First-principles data

The band of the Ru-N stretch of NH bonded to N and Ru (one mode per cell) at the reacting site after the step O-Ru(EtCp)* + N2H4 → O-Ru(NHNH2)* + EtCpH (earlier: Ru(EtCp)(dmpd) binds at O-H and loses dmpd as Hdmpd; dmpd = 2,4-dimethylpentadienyl) on α-cristobalite SiO2(101) with 4.9 single silanols per nm² (1.6 nm² cell) was studied in r²SCAN+rVV10 (remark: the product may have lower forms), where its mean length of the stretching bonds equals 2.006 Å and its Cartesian force constant between the bond's two atoms (along the bond) equals 11.5 eV/Å².